DFT results

* Li1 Se2 Zr1 (P-3m1, no. 164): r2SCAN+rVV10 atomic volume 19.9 Å³ per atom